Computed values

PBEsol on r²SCAN geometries run on Ni2Si in Pnma, Ta migration by the vacancy mechanism, on Ni's site, paired with a vacancy of Ni, axes b < a < c, rich limits set by the pure elements or spontaneous vacancies, ignoring other compounds (remark: the same calculation in r2SCAN missed its lab check; diffusion in real samples may be far faster) finished: Q with thermal equilibrium vacancies (Ni-rich limit) = 2.73 eV, Q with thermal equilibrium vacancies (Si-rich limit) = 1.79 eV
PBEsol on r²SCAN geometries run on RuTi in Pm-3m, Hf diffusion by exchange with a vacancy, Hf_Ru + V_Ru start, lowest-energy pair with Hf on the Ti site, rich limits from the elemental phases or spontaneous vacancy formation, competing phases ignored (remark: the same calculation in r2SCAN missed its lab check; a structure wasn't relaxed in its final electronic state; may not be converged with the cell's size; an upper bound; diffusion in real samples may be far faster) finished: Q with thermal equilibrium vacancies (Ru-rich limit) = 6.45 eV, Q with thermal equilibrium vacancies (Ti-rich limit) = 4.94 eV
optB86b-vdW on r²SCAN geometries run on AlRu in Pm-3m, Nb diffusion by exchange with a vacancy, Nb_Ru + V_Ru start, lowest-energy pair with Nb on the Al site, rich limits from the elemental phases or spontaneous vacancy formation, competing phases ignored (remark: the same calculation in r2SCAN missed its lab check; an upper bound; diffusion in real samples may be far faster) finished: Q with thermal equilibrium vacancies (Ru-rich limit) = 3.83 eV, Q with thermal equilibrium vacancies (Al-rich limit) = 2.58 eV
DFT (r2SCAN) run on TiSi2 in Cmcm, Cr migration by the vacancy mechanism, on Ti's site, paired with a vacancy of Ti, axes a < c < b, rich limits set by the pure elements or spontaneous vacancies, ignoring other compounds (remark: this method missed its lab check; an upper bound; diffusion in real samples may be far faster) finished: Q with thermal equilibrium vacancies (Ti-rich limit) = 7.46 eV, Q with thermal equilibrium vacancies (Si-rich limit) = 6.05 eV
DFT (r2SCAN) run on CNb in Fm-3m, Be diffusion by exchange with a vacancy, substitutional on the Nb site, paired with a Nb vacancy, chemical potentials limited by the elemental phases or spontaneous vacancy formation, competing compounds neglected (remark: this method missed its lab check; diffusion in real samples may be far faster) finished: Q with thermal equilibrium vacancies (Nb-rich limit) = 6.49 eV, Q with thermal equilibrium vacancies (C-rich limit) = 6.42 eV
PBEsol on r²SCAN geometries run on Si2Ta in P6_222, Cr diffusion by exchange with a vacancy, substitutional on the Ta site, paired with a Ta vacancy, chemical potentials limited by the elemental phases or spontaneous vacancy formation, competing compounds neglected (remark: the same calculation in r2SCAN missed its lab check; an upper bound; a lower path may be missing; diffusion in real samples may be far faster) finished: Q with thermal equilibrium vacancies (Ta-rich limit) = 9.03 eV, Q with thermal equilibrium vacancies (Si-rich limit) = 7.29 eV
RPBE on r²SCAN geometries run on CNTi2 in I4_1/amd, Cd diffusion by exchange with a vacancy, atomically ordered alloy, impurity substituting for titanium and paired with a vacant titanium site (remark: the same calculation in r2SCAN missed its lab check; diffusion in real samples may be far faster) finished: Q with thermal equilibrium vacancies (relative to bulk Ti) = 9.05 eV
DFT (r2SCAN) run on IrSi in Pnma, Pt migration by the vacancy mechanism, on Ir's site, paired with a vacancy of Ir, axes b < a < c, rich limits set by the pure elements or spontaneous vacancies, ignoring other compounds (remark: this method missed its lab check; an upper bound; diffusion in real samples may be far faster) finished: Q with thermal equilibrium vacancies (Ir-rich limit) = 4.88 eV, Q with thermal equilibrium vacancies (Si-rich limit) = 3.42 eV
optB86b-vdW on r²SCAN geometries run on MoP in P-6m2, Ga diffusion by exchange with a vacancy, substitutional on the P site, paired with a P vacancy, chemical potentials limited by the elemental phases or spontaneous vacancy formation, competing compounds neglected (remark: the same calculation in r2SCAN missed its lab check; diffusion in real samples may be far faster) finished: Q with thermal equilibrium vacancies (Mo-rich limit) = 3.67 eV, Q with thermal equilibrium vacancies (P-rich limit) = 5.05 eV
RPBE on r²SCAN geometries run on ZrB2 in P6/mmm, Ta migration by the vacancy mechanism, on Zr's site, paired with a vacancy of Zr, rich limits set by the pure elements or spontaneous vacancies, ignoring other compounds (remark: the same calculation in r2SCAN missed its lab check; may not be converged with the cell's size; diffusion in real samples may be far faster) finished: Q with thermal equilibrium vacancies (Zr-rich limit) = 11.39 eV, Q with thermal equilibrium vacancies (B-rich limit) = 8.40 eV
PBEsol on r²SCAN geometries run on CMo2 in Pbcn, La diffusion by exchange with a vacancy, on the Mo site, paired with a V_Mo, axes a < c < b, rich limits from the pure elements or spontaneous vacancy formation, competing phases ignored (remark: the same calculation in r2SCAN missed its lab check; diffusion in real samples may be far faster) finished: Q with thermal equilibrium vacancies (Mo-rich limit) = 4.89 eV, Q with thermal equilibrium vacancies (C-rich limit) = 4.59 eV
optB86b-vdW on r²SCAN geometries run on AlNi in Pm-3m, Cd diffusion by exchange with a vacancy, substitutional on the Al site, paired with an Al vacancy, chemical potentials limited by the elemental phases or spontaneous vacancy formation, competing compounds neglected (remark: the same calculation in r2SCAN missed its lab check; an upper bound; diffusion in real samples may be far faster) finished: Q with thermal equilibrium vacancies (Ni-rich limit) = 2.52 eV, Q with thermal equilibrium vacancies (Al-rich limit) = 3.58 eV